{"formula": "V2RuSi6", "sg": "C2, No. 5", "xc": "r2SCAN", "formation energy [eV per atom]": -0.45}
{"formula": "PaTiN3", "sg": "Pnma, No. 62", "case": "(1 2 1) slab", "xc": "r2SCAN", "surface energy [J/m²]": 1.48}